BrCl₂Te₆ (space group Cm) was studied in HSE06+D3, where its calculated smallest direct band-gap energy Eg,dir equals 1.09 eV and its ρ_calc equals 5.59 g/cc.
NaYbW2O8 (space group I-4) was studied in r²SCAN (remark: the magnetic order is undecided), where its net spin moment equals 0.08 Bohr magnetons per atom.